First-principles data

Task: estimate the r2SCAN+rVV10 result for initially unpassivated aluminum (110) surface with nitrogen adsorbed to an areal density of 2.2 atoms/nm² (0.90 nm² slab cell) (remark: a rebuilt layer, which a real surface needn't reach; from a provisional projection).
Answer: mean N-Al ICOHP (added N bonded to 4 Al, with at least one of those over 0.6 Å above it) -5.11 eV and mean N-Al bond order ICOBI (added N bonded to 4 Al, with at least one of those over 0.6 Å above it) 0.58